- rhombohedral Nb4W3 [No. 166], molybdenum at the niobium position (Mo_Nb) (next to 5 Nb and 3 W), 1 in 16: r²SCAN-L density of states N(E) averaged over approximately EF ± 0.4 eV 0.807 states/eV per atom
- monoclinic FeSi2Zr2 [No. 12], neutral carbon at an interstitial site (C_i), 30-atom cell: DFT (r2SCAN) density of states N(E) averaged over approximately EF ± 0.4 eV 0.532 states/eV per atom
- rhombohedral Cr6Ta7 [No. 166]: N12 density of states N(E) averaged over approximately EF ± 0.4 eV 0.914 states/eV per atom
- tetragonal Nb2Pd9Zn [No. 123], neutral zinc on the niobium site (Zn_Nb), 24-atom cell: DFT (r2SCAN) (remark: doubtful: the average over energy may be far from the value at the Fermi level itself, and can even change the other way) density of states N(E) averaged over approximately EF ± 0.4 eV 0.496 states/eV per atom
- cubic CuMgRhSn [No. 216], indium at the tin position (In_Sn), 25% In: optB86b-vdW (remark: doubtful) density of states N(E) averaged over approximately EF ± 0.4 eV 0.400 states/eV per atom
- cubic Co7Ta [No. 225], hafnium at the tantalum position (Hf_Ta), 1 in 4: BEEF-vdW density of states N(E) averaged over approximately EF ± 0.4 eV 1.107 states/eV per atom, spin polarization ratio near the Fermi energy -62.50 %, net spin magnetization integrated over the cell 36.44 μ_B, largest local spin magnetic moment μ_spin 1.913 μ_B
- rhombohedral C7Mo2Ti5 [No. 166], vanadium at the titanium position (site 1 of 3), 20% V: r²SCAN+SOC density of states N(E) averaged over approximately EF ± 0.4 eV 0.312 states/eV per atom
- tetragonal Al8HfIrTi [No. 139]: r²SCAN+D3(BJ)-ATM density of states N(E) averaged over approximately EF ± 0.4 eV 0.385 states/eV per atom, alloy formation enthalpy from the P4/mmm parent compounds Hf2IrAl8 and Ti2IrAl8 4.805 meV/atom
- Y8SiBi3Te4 [R-3m], neutral Y vacancy (next to 3 Bi and 3 Te), 32-atom cell: hybrid DFT (HSE06) density of states N(E) averaged over approximately EF ± 0.4 eV 0.231 states/eV per atom
- Ti2W4CN5 [P3m1], B substituting for C, 1 in 4: hybrid DFT (HSE06) density of states N(E) averaged over approximately EF ± 0.4 eV 0.322 states/eV per atom
- tetragonal CCoY [No. 131]: DFT (r2SCAN) density of states N(E) averaged over approximately EF ± 0.4 eV 0.462 states/eV per atom, spin polarization ratio near the Fermi energy -20.40 %, largest local spin magnetic moment μ_spin 1.239 μ_B
- Ni2In3Sn [Pn-3m]: hybrid DFT (HSE06) (remark: doubtful) density of states N(E) averaged over approximately EF ± 0.4 eV 0.387 states/eV per atom, alloy formation enthalpy from the Fm-3m parent compounds NiSn2 and NiIn2 -16.85 meV/atom
- tetragonal Ag3AlCa2Ga4 [No. 115], neutral aluminum on the calcium site (Al_Ca), 30-atom cell: vdW-DF-C09 density of states N(E) averaged over approximately EF ± 0.4 eV 0.403 states/eV per atom
- monoclinic MoPt4 [No. 12], nickel at the platinum position (Ni_Pt), 1 in 24: HSE12s density of states N(E) averaged over approximately EF ± 0.4 eV 0.658 states/eV per atom
- orthorhombic Ge6MoV2 [No. 21], neutral vacancy on the vanadium sublattice (v_V), 36-atom cell: r²SCAN+rVV10 density of states N(E) averaged over approximately EF ± 0.4 eV 0.434 states/eV per atom
- tetragonal CuPt2Zn [No. 123], neutral vacancy on the platinum sublattice (V_Pt), 32-atom cell: DFT-PBEsol density of states N(E) averaged over approximately EF ± 0.4 eV 0.563 states/eV per atom
- tetragonal AuNbPd14 [No. 123], neutral gold on the palladium site (Au_Pd) (site 2 of 5), 32-atom cell: HSE12 density of states N(E) averaged over approximately EF ± 0.4 eV 0.538 states/eV per atom
- monoclinic C6HfTa5 [No. 12]: hybrid DFT (HSE06) density of states N(E) averaged over approximately EF ± 0.4 eV 0.229 states/eV per atom
- orthorhombic Ge3La2Pt [No. 25], barium at the lanthanum position (Ba_La) (next to 10 Ge and 2 Pt), 1 in 8: hybrid DFT (HSE06) density of states N(E) averaged over approximately EF ± 0.4 eV 0.322 states/eV per atom
- tetragonal NbPt9Zn2 [No. 123], aluminum at the zinc position (Al_Zn), 1 in 4: HSE12s density of states N(E) averaged over approximately EF ± 0.4 eV 0.452 states/eV per atom
- cubic GaMn2Ta [No. 225], niobium at the tantalum position (Nb_Ta), 1 in 8: vdW-DF-cx density of states N(E) averaged over approximately EF ± 0.4 eV 0.894 states/eV per atom, spin polarization ratio near the Fermi energy -68.94 %, net spin magnetization integrated over the cell 15.92 μ_B, largest local spin magnetic moment μ_spin 1.242 μ_B
- B2 MoW [No. 221], niobium at the tungsten position (Nb_W), 6.25% Nb: DFT-PBEsol density of states N(E) averaged over approximately EF ± 0.4 eV 0.533 states/eV per atom
- 1T-Se2Ti [No. 164], hafnium at the titanium position (Hf_Ti), 1 in 9: HSE06+D3(BJ) density of states N(E) averaged over approximately EF ± 0.4 eV 0.151 states/eV per atom
- orthorhombic Au3Mn [No. 69], neutral manganese on the gold site (Mn_Au) (site 3 of 3), 32-atom cell: HISS density of states N(E) averaged over approximately EF ± 0.4 eV 0.216 states/eV per atom, spin polarization ratio near the Fermi energy -9.92 %, net spin magnetization integrated over the cell 4.468 μ_B, largest local spin magnetic moment μ_spin 4.648 μ_B